Calculated properties

When N migration by the interstitial mechanism in Ta2AlC [P63/mmc] is calculated with RPBE on rescaled r2SCAN geometries (remark: not checked against measurements), the migration barrier for diffusion within the (001) plane (without zero-point energy) is 2.51 eV and the migration barrier for diffusion within the (001) plane (with zero-point energy from r2SCAN) is 2.48 eV.

When S migration by the interstitial mechanism in Ru2Al3 [I4/mmm] is calculated with RPBE on rescaled r2SCAN geometries (remark: not checked against measurements), the migration barrier for diffusion within the (001) plane (without zero-point energy) is 2.14 eV and the migration barrier for diffusion within the (001) plane (with zero-point energy from r2SCAN) is 2.12 eV.